Computed values

DFT (PBEsol) gives the PtAuIn4(11-20) surface in R-3m (slab thickness = 7.0 Å) an electron work function of 4.30 eV. As measured, TiN (Fm-3m) has a work function of 3.74 eV (approximate value). DFT (PBE) gives the (001) surface of rock-salt TiN in Fm-3m (6.4 Å film) an electron work function of 2.94 eV. r2SCAN meta-GGA predicts that the (11-20) surface of HfMoN2 in P-6m2 (8.9 Å film) has an electron work function of 3.97 eV. DFT (PBEsol) predicts that the (010) surface of MgCdZn2O4 in Amm2 (11.8 Å film) has an electron work function of 5.50 eV. DFT (PBE) predicts that the ordered PdGe0.5Si0.5(100) surface in Pmn21 (slab thickness = 6.9 Å) has an electron work function of 4.35 eV. DFT (PBE) predicts that the RhCo(10-10) surface in P63/mmc (slab thickness = 4.6 Å) has an electron work function of 4.91 eV. DFT (PBEsol) gives a (110) film of RuNiAl2 (approximately 10 Å thick) an electron work function of 4.89 eV. DFT-LDA gives a (010) film of Ag2InSn (around 10 Å in thickness, indices relative to the ordered structure's axes) an electron work function of 4.45 eV. r2SCAN meta-GGA gives the VMoN2(10-10) surface in P-3m1 (slab thickness = 4.9 Å) an electron work function of 4.56 eV. DFT (PBE) gives an aluminum-for-germanium substitution in a sheet of GeGaSbTe4 (substitution level 1/4) (remark: doubtful) an electron work function of 4.81 eV. DFT (PBEsol) gives the (010) surface of LiTaO3 in Cmcm (3.8 Å film) an electron work function of 5.56 eV. PW91 gives a (100) film of AgCuIn4 (about 10 Å thick, with Sn for the outermost In) an electron work function of 4.29 eV.